DFT results

Crystal; Symmetry; System; Method; Result
Ca₃Se₂S; Immm; temperature: 300 K; r2SCAN+rVV10; "percentage ratio of third-order to harmonic forces under classical thermal sampling 17; four-phonon share of heat-carrying phonon scattering in per cent 9; percentage of κ_lat carried by phonon coherences 1"
perovskite LaWN₃; -; temperature: 300 K; DFT (r2SCAN); "percentage ratio of third-order to harmonic forces under classical thermal sampling 13; four-phonon share of heat-carrying phonon scattering in per cent 6; percentage of κ_lat carried by phonon coherences 7"
orthorhombic CrVO₄; Cmcm; temperature: 600 K; r2SCAN+U; "percentage ratio of third-order to harmonic forces under classical thermal sampling 19; four-phonon share of heat-carrying phonon scattering in per cent 7; percentage of κ_lat carried by phonon coherences 3"
copper magnesium indium sulfide (CuMg₂InS₄); I-42m; temperature: 300 K; DFT (r2SCAN); "percentage ratio of third-order to harmonic forces under classical thermal sampling 21; four-phonon share of heat-carrying phonon scattering in per cent 16; percentage of κ_lat carried by phonon coherences 2"
Ca₆TeSe₅; C2/m; temperature: 300 K; r2SCAN+rVV10; "percentage ratio of third-order to harmonic forces under classical thermal sampling 18; four-phonon share of heat-carrying phonon scattering in per cent 9"
tantalum manganese iron germanide (TaMnFeGe); F-43m; temperature: 300 K; DFT (r2SCAN); "percentage ratio of third-order to harmonic forces under classical thermal sampling 10; four-phonon share of heat-carrying phonon scattering in per cent 3; percentage of κ_lat carried by phonon coherences 0.00"
barium cerium platinum oxide (Ba₂CePtO₆); Fm-3m; temperature: 600 K; DFT (r2SCAN); "percentage ratio of third-order to harmonic forces under classical thermal sampling 20; four-phonon share of heat-carrying phonon scattering in per cent 24; percentage of κ_lat carried by phonon coherences 17"
BaAu2SnSe3S; P1; at 300 K; r2SCAN+rVV10; "percentage ratio of third-order to harmonic forces under classical thermal sampling 22; four-phonon share of heat-carrying phonon scattering in per cent 15; percentage of κ_lat carried by phonon coherences 9"